r2SCANh gives CdTiO3 (space group Pmc21) a net moment of 0.0 μB/atom.

DFT-PBEsol predicts that orthorhombic Mo₂BC (space group #63) has a density of 8.76 g/cm³, an energy above competing phases of 52 meV/atom and a states at Fermi level of 0.36 per eV per atom. Experimentally, Mo2BC (Cmcm) has a density of 8.74 g/cm³ (from unit cell).

DFT (r2SCAN) predicts that Nd4Zn12PbSnGe4 (space group Pm) has an energy of formation of -0.4 eV/atom.

AMSET without the carriers' screening of phonons (r2SCAN's bands fitted to HSE06's, with spin-orbit coupling) gives monoclinic InWO₄ (space group #12) (temperature: 600, bands: hse06, carriers: holes, doping: 19) a Seebeck coefficient with 10¹⁹ holes per cm³ at 600 K by AMSET of 489 μV/K, a peak power factor with holes at 600 K by AMSET of 3.5 μW/(cm K²), a peak power factor with holes at 600 K by AMSET along the best axis of 9.1 μW/(cm K²), a ratio of the best axis's peak power factor with holes at 600 K by AMSET to the worst axis's at that doping of 13.8 and a peak figure of merit with holes at 600 K for an assumed lattice of 0.19.

r2SCAN+rVV10 gives In2S3 (space group R-3c) a net moment of 0.0 μB/atom.

AMSET without the carriers' screening of phonons (r2SCAN's bands fitted to HSE06's, with spin-orbit coupling) gives Sn2GeTe3 (space group Cmc21) (temperature: 600, bands: hse06, carriers: holes, doping: 19) a share of polar phonons in the pure crystal's scattering of holes at 600 K of 81 %, a rate at which polar phonons scatter holes in the pure crystal at 600 K of 59.3 per ps, a conductivity with 10¹⁹ holes per cm³ at 600 K by AMSET of 147 S/cm and a Seebeck coefficient with 10¹⁹ holes per cm³ at 600 K by AMSET of 320 μV/K.

r2SCAN+rVV10 predicts that trigonal Mg₃Se₄ (space group #164) has a net moment of 0.0 μB/atom.

DFT (r2SCAN) gives orthorhombic KPdF₅ (space group #19) a density of 3.97 g/cm³, an energy above competing phases of -29 meV/atom and a cohesive energy of 3.35 eV/atom.

r2SCAN with spin-orbit coupling predicts that monoclinic AuSbTe (space group #15) (temperature: 600, doping: 19) has a conductivity mass with 10¹⁹ electrons per cm³ at 600 K of 0.30 mₑ, a peak power factor with electrons at 600 K for 10 fs of 40.3 μW/(cm K²), a peak power factor with electrons at 600 K for 10 fs along the best axis of 64.3 μW/(cm K²), a conductivity mass with 10¹⁹ holes per cm³ at 600 K of 0.47 mₑ, a peak power factor with holes at 600 K for 10 fs of 58.6 μW/(cm K²) and a peak power factor with holes at 600 K for 10 fs along the best axis of 112.5 μW/(cm K²).

DFT (r2SCAN) gives ScTiNbB6 (space group P-6m2) a resistivity at 300 K of a square wire 8 nm wide in r2SCAN of 31.2 μΩ cm.

DFT (r2SCAN) predicts that the (101̄2) surface of trigonal Sc₂ZrN₃ (space group #164) has a work function of 2.1 eV.

DFT (r2SCAN) predicts that hexagonal LiCd₂ (space group #180) has a density of 6.53 g/cm³, an energy above competing phases of 60 meV/atom, a cohesive energy of 1.40 eV/atom and a states at Fermi level of 0.28 per eV per atom.